Mo3Si (Pm-3n), dissolved Pt, rich limits set by the pure elements or spontaneous vacancies, ignoring other compounds | r2SCAN meta-GGA (remark: this method missed its lab check; this route is in doubt) | equilibrium activation energy of diffusion by Mo vacancies, from its most stable site (Mo-rich) 5.76 eV | equilibrium activation energy of diffusion by Mo vacancies, from its most stable site (Si-rich) 3.57 eV
molybdenum monocarbide (P-6m2), Ta solute, Δμ_i ≤ 0 and vacancy E_f ≥ 0 as the only bounds on the rich limits, no limits from other compounds | RPBE on r²SCAN geometries (remark: the same calculation in r2SCAN missed its lab check) | equilibrium activation energy of diffusion by Mo vacancies, from its most stable site (Mo-rich) 8.34 eV | equilibrium activation energy of diffusion by Mo vacancies, from its most stable site (C-rich) 7.98 eV